Computed values

[DFT-r2SCAN] TiAlGe (Cmcm), (151) surface: vacuum work function = 3.99 eV
[DFT-r2SCAN] calcium metagermanate (CaGeO3) (I41/a), (110) surface: E_surf = 1.47 J/m²
[HSEsol] ZnBe2Te3 (Cc): high-frequency dielectric constant = 7.11, frequency of the lowest Γ-point optical mode = 59 cm-1, highest optical phonon frequency for q → 0 including the nonanalytic term = 496 cm-1
[r²SCAN+rVV10] Pt2Te (P63/mmc): rigidity modulus = 50 GPa, E-modulus = 136 GPa